AuSnBi2 (Pmmn), (100) surface, 7.8 Å film | PBEsol+D3(BJ) (remark: doubtful: it includes the strain energy of another functional's geometry) | specific surface energy: 0.9 J m-2
tetragonal thallium manganese tin telluride (Tl<sub>2</sub>MnSnTe<sub>4</sub>) (I-42m), neutral Te<sub>Sn</sub>, 32-atom cell, from the pure elements | r2SCAN+rVV10 (remark: not the ground state) | E<sub>f</sub>: 1.7 eV
triclinic O12 Se4 Te1 Ti1 (P-1) | PBEsol | ΔE<sub>f</sub>: -1.2 eV per atom
tetragonal intermetallic W<sub>2</sub>CoPt (I4/mmm), neutral Co<sub>W</sub>, 36-atom cell, from the pure elements | MACE-MPA-0 (machine-learned potential) | E<sub>f</sub>: 0.1 eV
Pb3SSe2 (C2/c), neutral Se-on-Pb antisite (site 2 of 2), 36-atom cell | r²SCAN | theoretical widest band gap in the vicinity of the Fermi level: 0.526 eV | theoretical occupied-unoccupied gap: 0.526 eV
Ge1 Sb1 V1, film, in (100) orientation,, about 7 Å thick (on the ordered crystal's own axes), with Ti for the outermost V | r²SCAN | DOS within ~0.2 eV of E<sub>F</sub>: 0.645 states/eV per atom
monoclinic lutetium oxide (1 0 0) surface (C2/m), 4.5 Å film | r²SCAN | CBM depth below vacuum: 2.1 eV [measured: Lu2O3 (Ia-3): electron affinity = 2 eV]
La3Pt4Zn4 (Immm) | LDA | DOS within ~0.4 eV of E<sub>F</sub>: 0.510 states/eV per atom